First-principles data

compound & space group & system & theory & remark & D(E) averaged from about 0.2 eV below to about 0.2 eV above E$_{F}$ [states/eV per atom] \\
\hline
Ta3NbRu4 & I4/mmm & at 16 GPa & r2SCAN & - & 0.774 \\
rock-salt CrN & Fm-3m & - & r2SCAN & not the ground state; doubtful & 0.297 \\